DFT results

Ta2Si (space group I4/mcm), isolated [110] wire in vacuum, 0.84 nm in diameter,, wire stoichiometry Ta20Si10, 30 atoms in the 1D unit cell
functional: r²SCAN
share of the bulk's bonds lost in the ideal cut (bonds of up to 3.16 Å): 30 %
share of undercoordinated atoms in the ideal cut: 83 %

Al3Os2 (space group I4/mmm), isolated [110] wire in vacuum, 0.77 nm in diameter,, wire stoichiometry Al9Os6, 15 atoms in the 1D unit cell
functional: r²SCAN
share of the bulk's bonds lost in the ideal cut (bonds of up to 3.2 Å): 34 %
share of undercoordinated atoms in the ideal cut: 93 %

TaSi2 (space group P6222), isolated [2-1-10] wire in vacuum, 0.83 nm in diameter,, wire stoichiometry Ta6Si12, 18 atoms in the 1D unit cell
functional: r²SCAN
share of the bulk's bonds lost in the ideal cut (bonds of up to 3.13 Å): 33 %
share of undercoordinated atoms in the ideal cut: 78 %